We ran harmonic transition-state theory on RPBE//rev-vdW-DF2 on the reaction Rh(Cp)* → Rh(cyclo[CCHCHCHCH])* + H* on Rh(211) and found that its log10 of the forward rate constant in s⁻¹ (200 °C) is 3.6, its log10 of the forward rate constant in s⁻¹ (300 °C) is 5.4, its log10 of the forward rate constant in s⁻¹ (400 °C) is 6.6 and its log10 of the backward rate constant in s⁻¹ (300 °C, per site at unit coverages) is 7.2.

When the reaction Ni(iPr-amd)2* → Ni(CH3CH(CH3)NC(CH3)NC(CH3)CH3)(iPr-amd)* + H* on Al/Ni-terminated NiAl(110) (iPr-amd: N,N'-diisopropylacetamidinate) is calculated with harmonic transition-state theory on r2SCAN+rVV10//rev-vdW-DF2 (remark: the same calculation in rev-vdW-DF2 missed its lab check on barriers), the log10 of the forward rate constant in s⁻¹ (200 °C) is 3.6, the log10 of the forward rate constant in s⁻¹ (300 °C) is 5.3, the log10 of the forward rate constant in s⁻¹ (400 °C) is 6.6, the log10 of the backward rate constant in s⁻¹ (300 °C, per site at unit coverages) is -1.4 and the log10 of the reaction probability per collision from the gas (300 °C) is 0.0.

We ran harmonic transition-state theory on rev-vdW-DF2 on BOC(CH3)(CHC(CH3)(O))(a) fragmentation to acac(a) + B(a) on (0001)-oriented cobalt (acac: acetylacetonate) (remark: this method missed its lab check on barriers; only an estimate, as no saddle converged) and found that its log10 of the forward rate constant in s⁻¹ (200 °C) is -6.1, its log10 of the forward rate constant in s⁻¹ (300 °C) is -2.9, its log10 of the forward rate constant in s⁻¹ (400 °C) is -0.5 and its log10 of the backward rate constant in s⁻¹ (300 °C, per site at unit coverages) is 4.0.

When the reaction Ru(EtCp)(dmpd)* + H* → Ru(EtCp)* + Hdmpd* on Ru(0001) precovered with 10.1 H per nm² (1.59 nm² cell, Hdmpd: 2,4-dimethyl-1,3-pentadiene, dmpd: 2,4-dimethylpentadienyl) is calculated with harmonic transition-state theory on r2SCAN+rVV10//rev-vdW-DF2 (remark: the same calculation in rev-vdW-DF2 missed its lab check on clean surfaces' barriers; the barrier may be too high, as the path starts above the reactants' lowest state; the search may have missed a lower arrangement of the layer; the path may rise further; only an estimate, as no saddle converged; may be too fast, as any rise to the separated fragments isn't counted), the log10 of the forward rate constant in s⁻¹ (200 °C, per site at unit coverages) is -0.8, the log10 of the forward rate constant in s⁻¹ (300 °C, per site at unit coverages) is 1.7 and the log10 of the forward rate constant in s⁻¹ (400 °C, per site at unit coverages) is 3.5.

When the elementary reaction Ta(NH2)F3* + H* → Ta(NH2)F2* + HF* on ε-TaN(10-11) with N termination is calculated with harmonic transition-state theory on optB88-vdW//rev-vdW-DF2 (remark: the same calculation in rev-vdW-DF2 missed its lab check on barriers; freeing the products takes more than this barrier; a reactant or product has no intact minimum), the log10 of the forward rate constant in s⁻¹ (200 °C, per site at unit coverages) is -16.4, the log10 of the forward rate constant in s⁻¹ (300 °C, per site at unit coverages) is -11.2 and the log10 of the forward rate constant in s⁻¹ (400 °C, per site at unit coverages) is -7.5.

We ran harmonic transition-state theory on RPBE//rev-vdW-DF2 on cleavage of hydrogen from surface-bound CH3CH, with CH3C and H both staying adsorbed, on Al3Ti(110) terminated by aluminum and found that its log10 of the forward rate constant in s⁻¹ (200 °C) is 7.8, its log10 of the forward rate constant in s⁻¹ (300 °C) is 8.7, its log10 of the forward rate constant in s⁻¹ (400 °C) is 9.4 and its log10 of the backward rate constant in s⁻¹ (300 °C, per site at unit coverages) is 11.2.

We ran harmonic transition-state theory on rev-vdW-DF2 on the reaction Mo(PhEt)2* → Mo(cyclo[C(CHCH3)CHCHCHCHCH])(PhEt)* + H* on Mo(110) precovered with 4.6 H per nm² (1.75 nm² cell, PhEt: ethylbenzene) (remark: this method missed its lab check on clean surfaces' barriers; may be too fast, as any rise to the separated fragments isn't counted) and found that its log10 of the forward rate constant in s⁻¹ (200 °C) is 12.0, its log10 of the forward rate constant in s⁻¹ (300 °C) is 12.2 and its log10 of the forward rate constant in s⁻¹ (400 °C) is 12.4.

When the reaction Ir(MeCp)(cod)* → Ir(MeCp)* + cod* on Ir(111) (cod: 1,5-cyclooctadiene) is calculated with harmonic transition-state theory on rev-vdW-DF2 (remark: this method missed its lab check on barriers; DFT didn't follow the whole path), the log10 of the forward rate constant in s⁻¹ (200 °C) is -3.6, the log10 of the forward rate constant in s⁻¹ (300 °C) is -0.6, the log10 of the forward rate constant in s⁻¹ (400 °C) is 1.5, the log10 of the backward rate constant in s⁻¹ (300 °C, per site at unit coverages) is -19.4 and the log10 of the reaction probability per collision from the gas (300 °C) is -7.1.

When the elementary step TiBr4* + * → TiBr3* + Br* on C54-TiSi2(111) with Si termination is calculated with harmonic transition-state theory on optB88-vdW//rev-vdW-DF2 (remark: the same calculation in rev-vdW-DF2 missed its lab check on barriers), the log10 of the forward rate constant in s⁻¹ (200 °C) is 10.0, the log10 of the forward rate constant in s⁻¹ (300 °C) is 10.4, the log10 of the forward rate constant in s⁻¹ (400 °C) is 10.7, the log10 of the backward rate constant in s⁻¹ (300 °C, per site at unit coverages) is 8.4 and the log10 of the reaction probability per collision from the gas (300 °C) is 0.0.

We ran harmonic transition-state theory on r2SCAN+rVV10//rev-vdW-DF2 on IrHF5(a) → IrF5(a) + H(a) on IrAl(110)-Al/Ir (remark: the same calculation in rev-vdW-DF2 missed its lab check on barriers) and found that its log10 of the forward rate constant in s⁻¹ (200 °C) is 12.8, its log10 of the forward rate constant in s⁻¹ (300 °C) is 12.8, its log10 of the forward rate constant in s⁻¹ (400 °C) is 12.9 and its log10 of the backward rate constant in s⁻¹ (300 °C, per site at unit coverages) is 2.8.

We ran harmonic transition-state theory on optB88-vdW//rev-vdW-DF2 on the dissociation of SiCl2N(C(CH3)(NCH(CH3)2))(CH(CH3)2)* into iPr-amd* and SiCl2* on Ni-terminated δ-Ni2Si(100) (b < a < c setting) (iPr-amd: N,N'-diisopropylacetamidinate) (remark: the same calculation in rev-vdW-DF2 missed its lab check on barriers) and found that its log10 of the forward rate constant in s⁻¹ (200 °C) is 6.7, its log10 of the forward rate constant in s⁻¹ (300 °C) is 7.7, its log10 of the forward rate constant in s⁻¹ (400 °C) is 8.4 and its log10 of the backward rate constant in s⁻¹ (300 °C, per site at unit coverages) is 6.6.

We ran harmonic transition-state theory on optB88-vdW//rev-vdW-DF2 on dissociation of adsorbed Si2H6 into 2 adsorbed SiH3 on Cu(111) (remark: the same calculation in rev-vdW-DF2 missed its lab check on barriers; an adsorbate has partly split; it probably has a faster way to split) and found that its log10 of the forward rate constant in s⁻¹ (200 °C) is 12.5, its log10 of the forward rate constant in s⁻¹ (300 °C) is 12.6 and its log10 of the forward rate constant in s⁻¹ (400 °C) is 12.7.